Computed values

Q: What does DFT (r2SCAN) give for CrFePt2 (I4/mmm)?
A: The volume is 14.2 Å³ per atom.

Q: What does r²SCAN+rVV10 give for Li5IrPd4In6 (F-43m)?
A: The volume is 16.5 Å³ per atom.